[WC] Heusler ScCu2Ga, (110) surface, 6.5 Å thick film (remark: doubtful: it includes the strain energy of another functional's geometry): surface formation energy = 1.77 J m-2